Calculated properties

Crystal, System, Method, Remark, Result
clean AlN(000-1)-2×2 with Al adatoms, "reaction H2(g) → H* + H* (dissociative adsorption; H goes to the Al adatom and H to the N rest atom) at an adatom and the nearest rest atom (bare Al and bare N), 1.00 nm² cell", r2SCAN+rVV10, -, H-Al internuclear distance across the new bond in the optimized product structure 1.58 Å; H-N internuclear distance across the new bond in the optimized product structure 1.02 Å
amorphous Al2O3 with 7.2 OH per 100 Å² of surface, "reaction C4H12NOSi* + H2 → C4H13NOSi + H* at a full inhibitor layer of bis(dimethylamino)dimethylsilane (bound by SiMe2(NMe2)2 + H* → SiC4H12N* + C2H7N; 1.8 per nm²), 1.11 nm² supercell", r2SCAN+rVV10, one patch of a glass that a learned potential made; the slab has a lower form, "length of the H-Al bond created by the reaction, measured in the product 1.64 Å"